Computed values

rubidium hexachloroplumbate(IV) (Rb2PbCl6) [P-3m1] by optB86b-vdW → ΔE_f -1.50 eV per atom [observed: Rb2PbCl6 (Fm-3m): formation enthalpy = -1293 kJ/mol (single crystal, 298 K)]
SSe2TeZn4 [I-42m] by MACE-MPA-0+D3(BJ) (machine-learned potential) → ΔE_f -0.64 eV per atom
MoSi2Ti3 [P4/mmm] by DFT-PBEsol → ΔE_f -0.51 eV per atom
HfNb2C2 [Immm] by SOGGA → ΔE_f -0.74 eV per atom
TaNbFe [Imma] by DFT-r2SCAN → ΔE_f 0.18 eV per atom
GePtTi [P-6m2] by MS-B86bl → ΔE_f -0.87 eV per atom
KLi2F3 [Immm] by DFT-r2SCAN → ΔE_f -3.12 eV per atom
Ag2As2BaCa [P-3m1] by optB88-vdW → ΔE_f -0.82 eV per atom
B4GaP4Sb [I-4] by PET-OMat-S (machine-learned potential) → ΔE_f -0.17 eV per atom
Al3As2Sb [Imm2] by vdW-DF3-opt1 (remark: doubtful: it includes the strain energy of another functional's geometry) → ΔE_f -0.41 eV per atom
BeCu2S4Si [I-42m] by MACE-MPA-0 (machine-learned potential) → ΔE_f -0.59 eV per atom
CsKNa2S2 [P4mm] by DFT (LDA) (remark: doubtful: it includes the strain energy of another functional's geometry) → ΔE_f -1.18 eV per atom
MoW3 [Pm-3n] by DFT-r2SCAN → ΔE_f 0.13 eV per atom
Cu2InAlOSe3 [P1] by DFT-r2SCAN → ΔE_f -0.82 eV per atom
SnTe8Ti2Zr [C2/m] by DFT (LDA) (remark: doubtful: it includes the strain energy of another functional's geometry) → ΔE_f -0.53 eV per atom
CaAl4 [I4/mmm] by DFT-PBEsol → ΔE_f -0.18 eV per atom
C4HfSiTi2 [P3m1] by DFT-r2SCAN → ΔE_f -0.34 eV per atom
CuGaIrMg [F-43m] by RPA@r2SCAN → ΔE_f -0.31 eV per atom
Ti6Al3CN2 [C2/m] by DFT-r2SCAN → ΔE_f -1.09 eV per atom
Cd2GaNaSe4 [I-42m] by DFT-PBEsol → ΔE_f -0.68 eV per atom
Al5As4Bi3In2 [R3m] by DFT-PBEsol → ΔE_f -0.11 eV per atom
Be2ZnAs2 [P3m1] by DFT-PBEsol → ΔE_f 0.04 eV per atom
MnTaZr2 [Immm] by MACE-MPA-0 (machine-learned potential) → ΔE_f 0.10 eV per atom
PtRh2Ru [I-4m2] by DFT-HSE06 → ΔE_f 0.02 eV per atom
AgInZr [P63/mmc] by DFT-r2SCAN → ΔE_f -0.24 eV per atom
Mg3OZn [Pm-3m] by SevenNet-0 (machine-learned potential) → ΔE_f -0.84 eV per atom
N2SZr2 [I4/mmm] by PET-OMAD-S (machine-learned potential) → ΔE_f -1.63 eV per atom
Pd2W [Immm] by rev-vdW-DF2 (remark: doubtful: it includes the strain energy of another functional's geometry) → ΔE_f -0.08 eV per atom
NNbSiW [Pmm2] by DFT-PBEsol → ΔE_f -0.36 eV per atom
CaLa2Ru [P4/mmm] by PET-OMat-S (machine-learned potential) → ΔE_f -0.08 eV per atom
Rb2PdAs2 [Cmcm] by DFT-r2SCAN → ΔE_f -0.63 eV per atom
HgPb2Se6Sn3 [C2/m] by MACE-MPA-0 (machine-learned potential) → ΔE_f -0.42 eV per atom